F48GeHfMg7Sn7 (R3), gap: HSE06, wavelength: 589, thickness: 500; an independent-particle absorption spectrum (r²SCAN, shifted to HSE06's gap); theoretical height of the onset of absorption above the band gap 0.07 eV; refractive index at 589 nm 1.46; birefringence at 589 nm 0.002
calcium magnesium metasilicate diopside, gap: HSE06, wavelength: 589, thickness: 500; an independent-particle absorption spectrum (r²SCAN+rVV10, shifted to HSE06's gap); theoretical height of the onset of absorption above the band gap 0.12 eV; refractive index at 589 nm 1.68; birefringence at 589 nm 0.031; vs observed: refractive index 1.67 (diopside, at 589 nm, single value), size of the birefringence 0.029 (diopside, single crystal, natural gem material)
Mg3S4V (P-3m1), gap: HSE06, wavelength: 589, thickness: 500; an independent-particle absorption spectrum (r²SCAN+rVV10, shifted to HSE06's gap); theoretical height of the onset of absorption above the band gap 0.14 eV; refractive index at 589 nm 2.39; birefringence at 589 nm 0.033
Be4N4W (P3m1), gap: HSE06, wavelength: 589, thickness: 500; an independent-particle absorption spectrum (r²SCAN, shifted to HSE06's gap); theoretical height of the onset of absorption above the band gap 0.70 eV; refractive index at 589 nm 2.81; birefringence at 589 nm 0.441
Cs2H6LuRb (Fm-3m), gap: HSE06, wavelength: 589, thickness: 500; an independent-particle absorption spectrum (r²SCAN, shifted to HSE06's gap); theoretical height of the onset of absorption above the band gap 0.00 eV; refractive index at 589 nm 1.76; birefringence at 589 nm 0.000
MgO3Zn2 (Cmc21), gap: HSE06, wavelength: 589, thickness: 500; an independent-particle absorption spectrum (r²SCAN, shifted to HSE06's gap); theoretical height of the onset of absorption above the band gap 0.02 eV; refractive index at 589 nm 1.86; birefringence at 589 nm 0.014
AlCaLiMg2N4Sr (P2/m), gap: HSE06, wavelength: 589, thickness: 500; an independent-particle absorption spectrum (r²SCAN, shifted to HSE06's gap); theoretical height of the onset of absorption above the band gap 0.20 eV; refractive index at 589 nm 2.26; birefringence at 589 nm 0.081
AuRhS2 (R-3m), gap: HSE06, wavelength: 589, thickness: 500; an independent-particle absorption spectrum (r²SCAN+rVV10, shifted to HSE06's gap); theoretical height of the onset of absorption above the band gap 0.73 eV; refractive index at 589 nm 3.86; birefringence at 589 nm 0.526
Mo7O24WY8 (P1), gap: HSE06, wavelength: 589, thickness: 500; an independent-particle absorption spectrum (r²SCAN+U, shifted to HSE06's gap); theoretical height of the onset of absorption above the band gap 0.32 eV; refractive index at 589 nm 2.42; birefringence at 589 nm 0.122